YLaMgO4 in I4mm | TPSS (remark: doubtful) | hole mass (harmonic mean over directions): 1.667 m_e
B1 sodium fluoride | HSE06 hybrid DFT | calculated band gap: 8.68 eV [experiment: band gap 11.5 eV (approximate value)]
ordered TiGa0.5Al0.5 in Pmmm | PET-OMAD-S (machine-learned potential) | lowest optical phonon at the zone centre (negative if imaginary): 144.3 cm⁻¹
ZnCdMgO3 in Cm, +1.5% biaxial strain parallel to (001) | SevenNet-l3i5 (machine-learned potential) | volume: 14.0 Å³ per atom
Ni2PtMn9 in P4/mmm | PET-OMat-S (machine-learned potential) (remark: not the ground state) | elastic constant C44: 130.0 GPa | Poisson's ratio (Hill average): 0.232 | longitudinal speed of sound in a polycrystal: 5.397 km/s | transverse speed of sound in a polycrystal: 3.187 km/s | elastic Debye temperature: 461.1 K
WO2 (tungsten dioxide) in Fm-3m, P = 6 GPa | MACE-MPA-0 (machine-learned potential) (remark: without LO-TO splitting) | top optical phonon: 342 cm⁻¹
Y2PF3 in Cmmm, P = 6 GPa | GLLB-SC | mean electron mass: 0.99 electron masses
pre-perovskite PbTiO3 in I4/m | r2SCAN meta-GGA | calculated band gap: 2.75 eV
ScGe2GaTe5 in P3m1, biaxially strained by +2% in the (0001) plane, cell otherwise fixed | DFT-LDA | calculated band gap: 0.00 eV
trigonal Cr2NaK3O8, uniaxial [0001] strain of +1% | r2SCAN meta-GGA | mean electron mass: 5.25 electron masses
In3Ge2 in C2/m | DFT-LDA (remark: doubtful: it includes the strain energy of another functional's geometry) | energy of formation: 0.16 eV per atom
jacobsite (manganese ferrite) | PBE+U | lattice constant a: 8.626 Å [experiment: a = 8.499 Å (jacobsite, spinel, 298 K, X-ray diffraction)]